DFT results

## LaAgCu(11-20) surface (P-6m2), 11.5 Å slab
PBE results
average DOS within approximately ±0.2 eV of the Fermi level: 0.916 states/eV per atom